Computed values

CaHCl, sheet
functional: PBE0@PBE
theoretical smallest direct gap: 5.921 eV

ordered W0.5Mo0.5Al2 [No. 22]
functional: SevenNet-l3i5 (machine-learned potential)
E_f: -0.19 eV atom⁻¹

CaSn2O3 [No. 129]
functional: LDA
remark: without LO-TO splitting
highest-frequency Γ mode without LO–TO splitting: 535 1/cm

IrRhAl2 [P4/mmm]
functional: LDA
E_f: -1.00 eV atom⁻¹

NbVNi6 [No. 12], +2% uniaxial deformation along [001]
functional: PBEsol
V/N: 11.4 Å3/atom

MgNiO2 [No. 12]
functional: PBE
remark: doubtful
V/N: 9.4 Å3/atom

Tb4NiGa6Ge6 [No. 229]
functional: PBE
E_f: -0.47 eV atom⁻¹

Gd3Zn4Ge4 [Immm]
functional: PBE+U
V/N: 19.9 Å3/atom

Ge3Si3N8 [C2], +1.5% biaxial strain in the (010) plane
functional: PBE
V/N: 10.9 Å3/atom

Fe5Ni [No. 12], -1.2% uniaxial deformation along [010]
functional: PBEsol
theoretical bandgap energy: 0.00 eV

MoW2N3 [No. 139]
functional: MACE-MPA-0 (machine-learned potential)
C44: 38.99 GPa
Voigt-Reuss-Hill Poisson ratio ν_VRH: 0.396
isotropic aggregate VP: 6.202 km s⁻¹
speed of sound (shear waves, polycrystal): 2.575 km s⁻¹
θD^el: 397.0 K

Li3Fe2Si2O8 [Pc]
functional: PBE+U
lattice constant a: 6.527 Å
b: 5.135 Å
unit-cell parameter c: 10.63 Å
angle β between the conventional lattice vectors a and c: 91.10 degrees